Calculated properties

r²SCAN+rVV10 predicts that EtSH adsorbed on Ru(0001), with a quarter layer of O in hcp hollows (2×2) (coverage 0.99 per nm², intact) has a shortest S-Ru bond length between adsorbate and surface of 2.39 Å, a closest H···O hydrogen-bonding contact, adsorbate S-H as donor of 2.20 Å and a largest Δd(S-C) on adsorption of 0.019 Å.